First-principles data

Within r²SCAN, LaInTi2Sb2O12 (P2/c) is found to have a shear modulus of 59 GPa and a Young's modulus of 156 GPa.
AgAuSe (P2_1/m) was studied in r²SCAN, where its shear modulus equals 12 GPa and its Young's modulus equals 32 GPa.
Within r²SCAN, Cu7NiO4 (R-3m) is found to have a shear modulus of 10 GPa and a Young's modulus of 29 GPa.
Within r²SCAN, Ga4Al12As15Te (I-43m) is found to have a shear modulus of 32 GPa and a Young's modulus of 84 GPa.
LiMg7B16 (P6/mmm) was studied in r²SCAN, where its shear modulus equals 123 GPa and its Young's modulus equals 288 GPa.
Ba2La3ZnS4 (I4/mmm) was studied in r²SCAN, where its shear modulus equals 25 GPa and its Young's modulus equals 65 GPa.
Mn5RhIr4Pd (P4/mmm) was studied in r²SCAN, where its shear modulus equals 126 GPa and its Young's modulus equals 315 GPa.
Within r2SCAN+rVV10, Te7O6F30 (P-1) is found to have a shear modulus of 13 GPa and a Young's modulus of 32 GPa.
Within r²SCAN, HgZnGa3As3Se2 (Cc) is found to have a shear modulus of 34 GPa and a Young's modulus of 86 GPa.
Within r²SCAN, ThNiCu2 (R-3m) is found to have a shear modulus of 41 GPa and a Young's modulus of 112 GPa.
Na3Ba2AgTe4 (P-3m1) was studied in r2SCAN+rVV10, where its shear modulus equals 14 GPa and its Young's modulus equals 37 GPa.
CaLaRu4Si4 (P4/mmm) was studied in r²SCAN, where its shear modulus equals 77 GPa and its Young's modulus equals 192 GPa.
Within r2SCAN+rVV10, CsY3Te4 (R3m) is found to have a shear modulus of 23 GPa and a Young's modulus of 58 GPa.
Within r2SCAN+rVV10, Sr6Bi3O (Cmc2_1) is found to have a shear modulus of 11 GPa and a Young's modulus of 29 GPa.
Ta10NbPd (P4/mmm) was studied in r²SCAN, where its shear modulus equals 67 GPa and its Young's modulus equals 182 GPa.
Within r2SCAN+rVV10, Mg2Hf3Se8 (P213) is found to have a shear modulus of 22 GPa and a Young's modulus of 58 GPa.
Rb2Y3BO4N2 (R-3m) was studied in r²SCAN, where its shear modulus equals 43 GPa and its Young's modulus equals 112 GPa.
BaLaSbO (P4/nmm) was studied in r2SCAN+rVV10, where its shear modulus equals 30 GPa and its Young's modulus equals 76 GPa.
Fe3CoSi4 (R3) was studied in r²SCAN, where its shear modulus equals 123 GPa and its Young's modulus equals 312 GPa.
InGeTe2 (R-3m) was studied in r2SCAN+rVV10, where its shear modulus equals 23 GPa and its Young's modulus equals 60 GPa.
Ga5As3S3 (Pmm2) was studied in r2SCAN+rVV10, where its shear modulus equals 31 GPa and its Young's modulus equals 77 GPa.
Within r²SCAN, TiWTc2 (Fm-3m) is found to have a shear modulus of 141 GPa and a Young's modulus of 361 GPa.
Within r²SCAN, Na5Au3Hf4O12 (C2/m) is found to have a shear modulus of 44 GPa and a Young's modulus of 115 GPa.
Pt2GaGe3 (Pn-3m) was studied in r²SCAN, where its shear modulus equals 25 GPa and its Young's modulus equals 71 GPa.
Within r²SCAN, β-silver molybdate is found to have a shear modulus of 11 GPa and a Young's modulus of 32 GPa.
Within r²SCAN, Cu7Se4 (Pnma) is found to have a shear modulus of 19 GPa and a Young's modulus of 52 GPa.
ZnBeF4 (zinc tetrafluoroberyllate) (Pnma) was studied in r²SCAN, where its shear modulus equals 31 GPa and its Young's modulus equals 79 GPa.
Ni34Zn12N11 (P4/mmm) was studied in r²SCAN, where its shear modulus equals 65 GPa and its Young's modulus equals 176 GPa.
Within r²SCAN, Li4ScHf2N5 (P2_1/m) is found to have a shear modulus of 133 GPa and a Young's modulus of 309 GPa.
Within r2SCAN+rVV10, Al7As3S6 (F222) is found to have a shear modulus of 34 GPa and a Young's modulus of 85 GPa.
Within r²SCAN, Zr4TiGe3 (I4/mcm) is found to have a shear modulus of 71 GPa and a Young's modulus of 181 GPa.
Within r²SCAN, Na2NbAsO6 (Ima2) is found to have a shear modulus of 72 GPa and a Young's modulus of 183 GPa.